{"formula": "HLiNb2O6", "sg": "R3, No. 146", "xc": "HSE06@PBE", "calculated band gap [eV]": 4.93}
{"formula": "Ga4SSe3", "sg": "P3m1, No. 156", "xc": "DFT-PBEsol", "remark": "doubtful: it includes the strain energy of another functional's geometry", "energy of formation [eV per atom]": -0.57}
{"formula": "LiNaNb2S6", "sg": "R32, No. 155", "xc": "DFT (LDA)", "remark": "doubtful", "density of states within about 0.2 eV of the Fermi level [states/eV per atom]": 0.130}
{"formula": "MgO3Zn2", "sg": "P3m1, No. 156", "case": "-4.5% biaxial strain in the (10-10) plane", "xc": "MACE-MPA-0+D3(BJ) (machine-learned potential)", "volume [Å³ per atom]": 11.6}
{"formula": "Ge2Pt3SiTi3", "sg": "I-4m2, No. 119", "case": "+4.5% biaxial strain in the (001) plane", "xc": "DFT-PBE", "volume [Å³ per atom]": 18.3}
{"formula": "corundum-type titanium(III) oxide", "sg": "R-3c, No. 167", "experimental value": "density = 4.59 g/cm³ (corundum type, 298 K), a = 5.148, c = 13.63 Å (corundum type)", "xc": "DFT-PBEsol", "density [g/cm³]": 4.687, "mean distance to the nearest neighbour [Å]": 1.999, "lattice constant a [Å]": 5.042, "lattice constant c [Å]": 13.88, "mean distance from the Ti site to its 6 nearest neighbours [Å]": 2.027}
{"formula": "GeSSnTe", "sg": "R3m, No. 160", "xc": "DFT-PBE", "energy of formation [eV per atom]": -0.23}
{"formula": "Al4AuCu", "sg": "I422, No. 97", "case": "+2% uniaxial strain along [001]", "xc": "EAM (force field)", "energy relative to the unstrained cell [meV/atom]": 0.945, "uniaxial stress, positive in tension [GPa]": 0.883}